Computed values

DFT-HSE06 gives Se on O's site in amorphous Al2O3 (remark: this method missed its lab check; a learned potential made the glass; often inside a band) a site-to-site standard deviation of the vertical transition level (+1 → +2) relative to the valence band maximum of 0.21 eV.